{"formula": "Ga4AlP4As", "sg": "Imm2", "case": "+1.6% biaxial strain in (010), no Poisson relaxation", "xc": "BEEF-vdW", "strain-induced change in total energy [meV per atom]": 5.608, "average in-plane stress (tensile positive) [GPa]": 2.728}
{"formula": "SrAgCu2", "sg": "R-3m", "xc": "sX-LDA", "computed bandgap energy [eV]": 0.00}